Calculated properties

Within HSE06, Pb4As2ClBr in P2/m, No. 10 is found to have a volume per atom of 30 Å^3/atom. Within LDA, Hf2Ge in I4/mcm, No. 140 is found to have a volume per atom of 18 Å^3/atom. Within r2SCAN, ZnRhF6 in R-3, No. 148 (+0.8% biaxial strain parallel to (0001)) is found to have a volume per atom of 12 Å^3/atom. B4PAsSb2 in Amm2, No. 38 (-1.5% biaxial strain parallel to (010)) was studied in PET-MAD-S 1.6+D3(BJ) (machine-learned potential), where its volume per atom equals 15 Å^3/atom. Ga3AlN2P2 in P3m1, No. 156 (+0.75% uniaxial strain parallel to [11-20]) was studied in PBEsol, where its volume per atom equals 16 Å^3/atom. Within r2SCAN, W2Mo4CoRu3 in Amm2 is found to have a volume per atom of 15 Å^3/atom. Within LDA, Al2In2AsBi3 in Pmm2, No. 25 is found to have a volume per atom of 31 Å^3/atom. In4N2PAs in I-4, No. 82 (+1.5% biaxial strain parallel to (001)) was studied in HSE06, where its volume per atom equals 21 Å^3/atom. Ru2Al3 in I4/mmm, No. 139 (-1% uniaxial strain parallel to [100]) was studied in r2SCAN, where its volume per atom equals 13 Å^3/atom. Al3P2As in P3m1, No. 156 was studied in PBEsol, where its volume per atom equals 21 Å^3/atom. Within r2SCAN, RuRhGa2 in P4/mmm, No. 123 is found to have a volume per atom of 13 Å^3/atom. Within r2SCAN+SOC, stannite Cu2HgSnS4 (-1.5% biaxial strain parallel to (001)) is found to have a volume per atom of 21 Å^3/atom.